[r²SCAN] O vacancy decorated with 2 H atoms near the amorphous Al2O3/amorphous In3GaZn2O8 interface, at a depth of 0.4 Å in amorphous In3GaZn2O8 from interface 1 (remark: one site in one model; one charge is only metastable; the passivant doesn't stay bonded at the defect; includes a wider rearrangement of the stack; the same calculation in HSE06 missed its lab check): thermodynamic transition level ε(+4/+3) relative to the valence band maximum of amorphous In3GaZn2O8 = 2.97 eV
[B2GP-PLYP-D3(BJ)//ωB97X-D3(BJ)] gas-phase dissociative electron attachment e⁻ + MoCpH(CO) → MoCp(CO) + H⁻ (remark: not checked against measurements; a ground state's spin is unsure; spin-contaminated): thermodynamic threshold (T = 0 K) = 2.18 eV
[ωB97M-V//ωB97X-D3(BJ)] gas-phase dissociative ionization e⁻ + ZnMe(nBu) → ZnMe⁺ + nBu + 2 e⁻ (remark: not checked against measurements): thermodynamic threshold (T = 0 K) = 10.19 eV
[r²SCAN] one Cl atom replacing one O atom in amorphous In-Ga-Zn oxide (In:Ga:Zn atomic ratio 2:1:2), n-type limit (EF at the CBM), chemical potentials set by ½Cl2 and ½O2, original first shell of the O site: Zn at 2.01 Å, In at 2.08, 2.19 and 2.24 Å (remark: a learned potential made the glass; not checked against measurements; one site in one model): defect formation energy, q = +1 = 1.87 eV
[RPBE//r2SCAN+rVV10] otherwise H-terminated Si(001)-(2×1) with one Ga atom as the dimer partner of the first atom, reaction Cl* + H* → HCl(g) (recombinative desorption) at neighbouring atoms of two dimers in one row (Si-Cl and Si-H), Ga not H-terminated, 2.36 nm² slab cell (remark: r2SCAN+rVV10 missed its lab check on barriers; a lower path may exist): energy barrier = 2.67 eV, reverse activation barrier measured from the adsorbed final state = -0.03 eV, overall energy barrier including desorption (largest rise from any state to a later one) = 2.71 eV
[ωB97M-V//PBE0-D3(BJ)] gas-phase reaction La(iPrCp)3 + H2O → La(iPrCp)2(OH) + iPrCpH (remark: not checked against measurements; the saddle lies below the separated products; the barrier from the reactants' complex may be much higher): enthalpy of activation at 298 K (one step, relative to separated reactants) = 35.1 kJ/mol, single-step activation free energy from separated reactants at 298 K and 1 bar = 79 kJ/mol, single-step activation free energy from separated reactants at 500 K and 1 bar = 110 kJ/mol, single-step activation free energy from separated reactants at 700 K and 1 bar = 140 kJ/mol
[DD-r2SCAN] wurtzite beryllium oxide (No. 186), vacant oxygen site, ground-state configuration in each charge state (remark: not checked against measurements): defect relaxation volume for q = 0 = -1.7 Å^3, strain derivative of the formation energy in charge state 0 under tensile biaxial strain in the (001) plane = 38 meV/%, ∂E_form/∂ε for [100] uniaxial loading with free lateral relaxation, tensile strain positive, charge 0 = 14 meV/%
[optB88-vdW//rev-vdW-DF2] the reaction SiHOCH3* → CH3O* + SiH* on Si-terminated HfSi(210) (axes b < c < a) (remark: the same calculation in rev-vdW-DF2 missed its lab check): forward barrier Ea,fwd, referenced to the adsorbed reactant = 0.40 eV
[r²SCAN] O vacancy decorated with 2 H atoms near the amorphous Al2O3/amorphous InGaZnO4 interface, at a depth of 5.1 Å in amorphous Al2O3 from interface 1 (remark: one site in one model; a nearby site is lower; a lower state of another sort isn't counted; a lower structure may be missing; not checked against measurements): binding energy of 2 H relative to free atoms (positive = bound), in charge state +2 before and after = 5.76 eV, binding energy against dissociation into 2 free H atoms (positive = bound), at EF = EC of amorphous InGaZnO4 = 5.76 eV
[transition-state theory on optB88-vdW//r2SCAN+rVV10] Si(100)-(2×1), with one H on each dimer atom, reaction Mo(PhEt)2 → Mo(PhEt)* + PhEt (with further changes of bonds; Mo(PhEt)2 = bis(ethylbenzene)molybdenum), 1.18 nm² cell, gas at 10 Pa (remark: r2SCAN+rVV10 missed its lab check on sticking probabilities; a lower path may exist; an electron probably moves on adsorption; crowded by its periodic images; from a constrained structure, not a true saddle; with estimated vibrations): activation energy of the reaction from the adsorbed state, from the local Arrhenius slope at 250 °C = 1.81 eV, log10 of the first-order rate constant for reaction of the adsorbed species, in s⁻¹, at 250 °C = -5.2
[HSE06 on r2SCAN geometries] InGaZnO4 in the amorphous state, O atom (bonded to 1 In, 1 Ga and 2 Zn; 3.82 Å from the defect) at interstitial H (charge +1; as a hydroxyl; nearest metals Zn at 2.5 Å, Ga at 2.5 Å, In at 2.6 Å, Zn at 2.6 Å and In at 2.9 Å) (remark: such values missed their lab check; a learned potential made the glass; includes a lasting rearrangement of the glass): C_Q (e²qQ/h) of ¹⁷O = 4.52 MHz
[r2SCAN+rVV10] single Pd atom on suspended single-layer 1T-SnS2 with one V_S in the top face, TS for passing through the sheet: h above the central plane of the sheet = 0.44 Å, electrons lost by Pd according to Bader charge analysis = -0.28 e, μ_Pd (Hirshfeld) = 0.00 Bohr magnetons, total spin magnetic moment = 0 Bohr magnetons, shortest Pd–Sn distance d_min = 2.49 Å, shortest Pd–S distance d_min = 2.61 Å
[ωB97M-V//r2SCAN+rVV10 with a CCSD(T) cluster correction] OH-terminated α-cristobalite SiO2(101) (4.9 single silanols/nm²), etch step (*NH)2(*O)SiF + H(g) → (*NH)(*O)SiHF + *NH• (H• breaking the Si-N back bond, from the Si side; NH in place of two of the site's O neighbours), surface area of 1.63 nm² per cell (remark: this method missed its lab check on barriers; semilocal DFT tends to lower or remove radicals' barriers; the product is barely a minimum): reverse barrier = 0.03 eV
[harmonic transition-state theory on RPBE//rev-vdW-DF2] the reaction C2H2* → CHC* + H* on Ni-terminated δ-Ni2Si(100) (axes b < a < c): log10(kf/s⁻¹) at 200 °C = 2.8, log10(kf/s⁻¹) at 300 °C = 4.7, log10(kf/s⁻¹) at 400 °C = 6.0, log10 of the reverse rate coefficient in s⁻¹ per surface site at 300 °C, for unit coverages of the reacting species = 6.6, log10 of the reactive uptake coefficient per gas-surface collision at T = 300 °C = -0.6
[r2SCAN+rVV10] amorphous Si2N2O surface model with NH2, OH and NH groups at respective areal densities of 1.7, 3.4 and 3.4 nm⁻², Si3H8 adsorbed, A = 1.18 nm² per cell (remark: not checked against measurements; one patch of a glass that a learned potential made; the slab has a lower form): adsorption energy for molecular (undissociated) adsorption, negative if favourable = -0.58 eV
[PBEsol] ditantalum silicide (No. 140), nitrogen at an interstitial site (remark: not checked against measurements): relative formation energy of N (most stable site = 0) under extreme Ta-rich conditions, at which a native defect forms at no energy cost = 0.49 eV, relative formation energy of N (most stable site = 0) under extreme Si-rich conditions, at which a native defect forms at no energy cost = 0.00 eV, relative formation energy of N (most stable site = 0) at chemical potentials midway between the two limits = 0.00 eV
[scalar-relativistic r2SCAN] isolated neutral Ru–Sn diatomic system, in the lowest electronic state located: ΔE from the lowest to the next-lowest electronic configuration found at R = 2 Å = 0.36 eV, ΔE from the lowest to the next-lowest electronic configuration found at R = 2.2 Å = 0.64 eV
[r2SCAN+rVV10] rutile TiO2 with 1 Al for Ti and 1 interstitial H in 8 formula units, lowest arrangement found, (001) film at +2% biaxial strain, space group P1, the ideal rutile cell's axes a ≤ b (remark: not checked against measurements): unit cell parameter a = 4.611 Å, b-axis length = 4.730 Å, unit-cell edge length c = 2.911 Å, formula-unit volume = 31.74 Å^3, maximum deviation of the cell angles from 90° = 0.8 degrees
[HSE06 on r2SCAN+rVV10 geometries] vacancy-compensated Al-doped Pca2₁ ZrO2, Al on 6.25% of cation sites and vacancies on 1.56% of O sites, σ = 0, one Zr30Al2O63 SQS supercell, coherent polarization reversal with polar/spacer layer exchange: computed bandgap energy (at the transition state) = 5.13 eV
[PBEsol] tantalum (No. 229), lithium on a lattice site (remark: this method missed its lab check): relaxation volume = -3.0 Å^3, slope of the defect formation energy versus biaxial strain in the (110) plane (tensile positive) = 37 meV/%, strain derivative of the defect formation energy under uniaxial tension along [100] = 10 meV/%
[CCSD(T)//ωB97X-D3(BJ)] ionizing collision of an electron with a free CH2F2 molecule producing CH2F + F⁺ + 2e: thermodynamic threshold (T = 0 K) = 22.40 eV
[HSE06 on r2SCAN geometries] a-In-Ga-O (cation ratio In:Ga = 1:5), In atom (bonded to 5 O; 3.99 Å from the defect) at an O vacancy (charge +2; the missing O was bonded to 4 Ga; nearest metals Ga at 2.2 Å, Ga at 2.2 Å, Ga at 2.5 Å, Ga at 2.7 Å and Ga at 3.5 Å) (remark: such values missed their lab check, which had only other elements; a learned potential made the glass): ¹¹⁵In C_Q = 412 MHz
[r2SCAN+rVV10] amorphous HfO2 with 6.7 OH per nm², surface Hf atom (bonded to 6 O, and to Cl of the adsorbate; 3.3 Å below the adsorbate-free surface's top heavy atom) beside intact adsorbed BCl3, coverage 0.84 per nm² (remark: one small patch, and a learned potential made the glass; a bond of the surface opens): shortest Hf–O bond length = 1.99 Å, max. Hf-O bond distance = 2.35 Å, Hf–Cl bond length to the adsorbate = 2.83 Å
[transition-state theory with Eckart tunneling on r2SCAN-D4//ωB97X-D3(BJ)] the gas-phase reaction HfI4 + Si(OH)(OSiH3)3 → Hf(OH)I3 + SiI(OSiH3)3, second reactant: a molecular model of a lone silanol; surface modeled: silica (remark: not checked against measurements; another of the model's groups binds in the highest saddle, which may lie too low): decadic logarithm of the reaction rate constant in cm³ per molecule per second at 100 °C in the high-pressure limit = -24.0, decadic logarithm of the reaction rate constant in cm³ per molecule per second at 200 °C in the high-pressure limit = -22.6, decadic logarithm of the reaction rate constant in cm³ per molecule per second at 300 °C in the high-pressure limit = -21.7, decadic logarithm of the reaction rate constant in cm³ per molecule per second at 400 °C in the high-pressure limit = -21.0